Calculated properties

[LAK on r²SCAN geometries] amorphous Ga-Zn oxide (Ga:Zn = 2:1), O atom (bonded to 3 Ga; 2.78 Å from the defect) at an O vacancy with one H 2.8 Å away (charge -1; as H on metal; the missing O was bonded to 2 Ga and 1 Zn; the metals nearest to the vacant site are Ga at 1.5 Å, Ga at 1.5 Å, Zn at 2.6 Å, Ga at 3.5 Å and Zn at 3.5 Å) (remark: such values missed their lab check; a learned potential made the glass; metals trap two of the electrons; the sign means little, as η is near 1): quadrupole coupling C_Q of ¹⁷O = -4.74 MHz